Crystal  Functional  Remark  ΔrH(298 K) [kJ/mol]  Gibbs free energy of reaction at 298 K and 1 bar [kJ/mol]  Gibbs free energy of reaction at 500 K and 1 bar [kJ/mol]  Gibbs free energy of reaction at 700 K and 1 bar [kJ/mol]
the gas-phase reaction BH2F → BH + HF  ωB97M-V//PBE0-D3(BJ)  not checked against measurements  489.9  453  427  401